First-principles data

## Pb$_6$Se$_5$Te(010) surface (No. 12), 13.1 Å slab
DFT-LDA results
ionization energy: 4.8 eV

## Cd2ZnSeTe2 (Cm), (010) surface, 8.8 Å film
DFT-LDA results
ionization energy: 5.5 eV

## IrSbS(010) surface (No. 29), 18.1 Å slab
r2SCAN meta-GGA results
ionization energy: 5.0 eV

## sodium silver chloride (Na$_2$AgCl$_3$) (No. 139), (100) surface plane, 7.8 Å slab
DFT (PBEsol) results
ionization energy: 5.1 eV

## BiBr$_3$ (bismuth bromide) (No. 14), two-dimensional structure, 1L
r2SCAN+D3(BJ) results
ionization energy: 7.5 eV

## potassium lead tin arsenide (K$_2$PbSnAs$_2$) (No. 156), (11-20) surface plane, 4.2 Å slab
TM results
ionization energy: 3.4 eV

## MgCu2GeSe4 (I-42m), (100) surface, 5.7 Å film
PBEsol+D3 results
ionization energy: 5.4 eV

## cesium potassium sulfide (CsKS) (No. 129), (100) surface plane, 12.6 Å slab
DFT-LDA results
ionization energy: 3.2 eV